Calculated properties

Calculations on YAl2GaN4 (I4/mmm, no. 139) with DFT (PBEsol) yield a calculated smallest direct gap of 1.502 eV.
Calculations on AgAlOSe (Pmm2) (at 2 GPa) with PBE+D3(BJ) yield a lattice constant a of 2.901 Å, a lattice constant b of 4.665 Å, a lattice constant c of 6.086 Å, a density of 4.633 g/cm³, a mean distance to the nearest neighbour of 2.171 Å and a shortest distance from Ag to its first shell of neighbours of 2.613 Å.
With DFT (PBEsol), we obtain for TiGeO4 (P-421m, no. 113) (keeping the HfGeO4 lattice) a mean distance to the nearest neighbour of 1.959 Å and a mean distance from the Ti site to its 6 nearest neighbours of 2.011 Å.
Calculations on Co4VZrSi4 (C2/m) with PET-OMat-S (machine-learned potential) yield a volume of 13.0 Å³/atom.